r2SCAN meta-GGA gives Ga2AlBN4 (P-42m, No. 111) ((001) biaxial strain, ε = +0.75%) a lowest optical phonon at the zone centre (negative if imaginary) of 212.1 cm⁻¹, a mean lattice thermal conductivity at 300 K of 72.86 W/(m K), a lattice thermal conductivity across the c axis at 300 K of 78.26 W/(m K), a lattice thermal conductivity along the c axis at 300 K of 62.05 W/(m K) and a mean lattice thermal conductivity at 300 K with a single isotope of each element of 77.97 W/(m K).